Computed values

r²SCAN gives TaPd14Cu in P4/mmm a mean atomic volume of 14.8 Å³/atom. r2SCAN+rVV10 shifted to the HSE06 gap gives C11H11NO3S2 in P-1, #2 a refractive index n (λ → ∞) of 1.94, a high-frequency dielectric constant ε_∞ of 3.76, a real part of the complex refractive index at 589 nm of 2.11, a static electronic birefringence of 0.577, a birefringence at 589 nm of 0.874 and a direct absorption onset at α = 1 μm⁻¹ of 2.57 eV. r²SCAN predicts that Nb4GeB2As in P-6m2, #187 has an electric field gradient V_zz at Ge of -14.6 ×10²¹ V/m², an asymmetry parameter of the electric field gradient at Ge of 0.00, a Ge NQCC (absolute value) of 69.2 MHz, a max. NQR freq. (Ge) of 11.5 MHz, an electric field gradient V_zz at B of -0.07 ×10²¹ V/m² and an asymmetry parameter of the electric field gradient at B of 0.00. r²SCAN predicts that HfCoSi2 in Immm, #71 has a σ_abs/V for a small spherical nanoparticle in water at λ = 400–700 nm of 12 μm²/μm³ and a σ_abs/V for a small spherical nanoparticle in water at λ = 700–1350 nm of 6.3 μm²/μm³.